Computed values

At the PBEsol level, a neutral H interstitial in YC (space group C2/m) (24-atom cell, C-rich) shows a formation energy of -1.13 eV.